La₆RuRh₂Pd (R3, rhombohedral)
functional: r²SCAN
ΔH_f: -0.57 eV atom⁻¹